According to r²SCAN with HSE06 band edges, rhombohedral SrNiF₆ in R3̄m, #166 (remark: only lower bounds) has a p-type pinning energy E_pin(p) − E_VBM of 0.15 eV. According to r²SCAN with HSE06 band edges, Aurivillius-phase Bi₂W₂O₉ in Pbcn, #60 has a p-type pinning energy E_pin(p) − E_VBM of 1.46 eV. At the r²SCAN with HSE06 band edges level, tetragonal ordered Cd₀.₂Zn₀.₈O in I4̄m2, #119 shows a p-type pinning energy E_pin(p) − E_VBM of 0.11 eV and an n-type pinning energy below the conduction band minimum of -1.77 eV. At the r²SCAN with HSE06 band edges level, monoclinic BiCdS₂Br in C2/m, #12 shows a p-type pinning energy E_pin(p) − E_VBM of 1.09 eV and an n-type pinning energy below the conduction band minimum of 0.59 eV.